First-principles data

Compound, Space group, System, Method, Remark, Electron affinity [eV], experimental value
potassium gallium fluoride KGaF4, I-4m2, "(100) face, d_slab = 3.7 Å", HSE06, -, 2.80, -
magnesium cadmium iodide MgCdI4, -, atomically thin sheet, revTPSS, -, 3.98, -
MgTiO3, -, "As substituting for O in a sheet, 1 in 18", PBEsol, doubtful, 3.21, -
Li4Cl3Br, R-3m, "(11-20) surface, 9.3 Å film", HSE06, -, 1.51, -
Cd3S2Se(11-20) surface, P3m1, d_slab = 8.5 Å, PBE+D3(BJ), -, 4.38, -
tungsten molybdenum sulfide WMoS4, -, atomically thin sheet, LDA, -, 4.26, -
PtSnS2Se2, P2/m, "atomically thin sheet, layer number N = 1", PBE+D3(BJ), -, 4.73, -
BiSbSeTe2, R3m, "atomically thin sheet, layer number N = 1", PBE+D3, -, 4.33, -
indium telluride InTe, R3m, "atomically thin sheet, 3-layer slab", PBE+D3, doubtful, 4.14, -
zirconium oxide ZrO2, P42/nmc, "(100) face, d_slab = 9.0 Å", PBE, -, 2.19, ZrO2 (phase not stated): electron affinity 2.07 eV
indium aluminum nitride InAlN2, P3m1, "(11-20) face, d_slab = 5.0 Å", PBEsol+D3, -, 4.38, -
AlIn4P2As3(11-20) surface, R3m, d_slab = 8.5 Å, PBE+D3(BJ), -, 3.76, -
magnesium zinc sulfide MgZn4S5, -, "film, in (11-20) orientation,, thickness ≈ 8 Å, indices referred to the ordered cell", PBEsol, -, 3.64, -
MgHgSeTe, R3m, "(11-20) surface, 4.4 Å film", r2SCAN, -, 3.59, -
cadmium mercury zinc telluride CdHgZnTe3, Imm2, "(100) face, d_slab = 4.5 Å", LDA, -, 3.58, -
aluminum hydride AlH3, R-3c, "(11-20) face, d_slab = 9.0 Å", HSE06@PBE, -, 4.28, -
SiP, -, "Si_P^{0} (site 3 of 3) in a sheet, 36 atoms/cell", HSE06@PBE, doubtful, 4.71, -
wolframite TaInO4(010) surface, -, d_slab = 11.6 Å, BLYP, -, 3.58, -
MoSeTe, P-3m1, "sheet, 1 layer", r2SCAN+D3(BJ), doubtful, 3.54, -
BN, F-43m, "(110) surface, 6.4 Å film", HSE06@PBE, -, 3.79, "BN (cubic, F-43m): electron affinity -0.3 eV"
GeS, -, atomically thin sheet, PBE, -, 3.34, -
MgGeO3(001) surface, C2/m, d_slab = 22.9 Å, PBE0, -, 4.00, -
InGaAs2, Pmn21, "(100) surface, 16.5 Å film", HSE06, -, 3.89, -
3R-MoSe2, -, "atomically thin sheet, layer number N = 1", TPSS, -, 3.79, -
low quartz (SiO2), -, "(0001) face, d_slab = 9.1 Å", HSE06@PBE, -, 4.11, "SiO2 (amorphous): electron affinity 0.9 eV (300 K, approximate)"
calcium aluminum silicide CaAl2Si2, P-3m1, "(11-20) face, d_slab = 8.3 Å", PBE+D4, -, 3.50, -
O3I, P-1, "atomically thin sheet, layer number N = 1", PBE0@PBE, -, 5.48, -
mercury zinc sulfide HgZnS2, R3m, "(11-20) face, d_slab = 4.0 Å", HSE06@PBE, -, 3.84, -
indium aluminum oxide InAlO3, R3c, "(11-20) face, d_slab = 7.7 Å", PBEsol, -, 4.83, -
InGaAlAs3, P3m1, "(11-20) surface, 6.2 Å film", PBE, -, 4.65, -
thortveitite-type In2Ge2O7, C2/m, "(110) surface, 16.0 Å film", PBE, -, 5.88, -
perovskite CrYO3(100) surface, -, d_slab = 11.2 Å, LDA, not the ground state, 4.04, -